DFT results

Crystal & System & Functional & Remark & Ionization energy without geometry relaxation [eV] & Adiabatic ionisation energy [eV] & Electron affinity at the fixed neutral geometry [eV] & AEA [eV] & Vertical photodetachment energy of the anion [eV] \\
\hline
gaseous Pt(C2H4)(CO)2 & name: dicarbonyl(ethylene)platinum & ωB97M-V//ωB97X-D3(BJ) & not checked against measurements & 9.13 & 8.30 & 0.15 & 0.30 & 0.36 \\